* L10 PtPd in P4/mmm: OFR2 density of states N(E) averaged over approximately EF ± 0.2 eV 1.844 states/eV per atom, mean Fermi speed 3.319 10⁵ m/s
* CoSn2 in I4/mcm, No. 140: DFT-HSE06 density of states N(E) averaged over approximately EF ± 0.2 eV 0.316 states/eV per atom
* YZr3N4 in Pm-3m, No. 221: OFR2 density of states N(E) averaged over approximately EF ± 0.2 eV 0.293 states/eV per atom
* Pd3In in Pm-3m, No. 221, biaxial ε∥ = +0.75%, (111) plane: DFT (LDA) density of states N(E) averaged over approximately EF ± 0.2 eV 0.814 states/eV per atom, mean Fermi speed 3.565 10⁵ m/s, elastic strain energy 1.615 meV atom⁻¹, average in-plane normal stress (+ tensile, − compressive) 2.209 GPa